[DFT-PBEsol] Ba2MgWSe6 [Fm-3m]: ΔEf = -1.0 eV/atom
[PET-OMat-S (machine-learned potential)] half-Heusler TiNiSn [F-43m]: ΔEf = -0.5 eV/atom
[modified Tersoff (force field)] hexagonal diamond silicon [P6_3/mmc]: total energy with respect to the diamond structure = 0.000 meV atom⁻¹
[PW91] cesium silver antimony chloride double perovskite: effective mass of electrons = 0.35 mₑ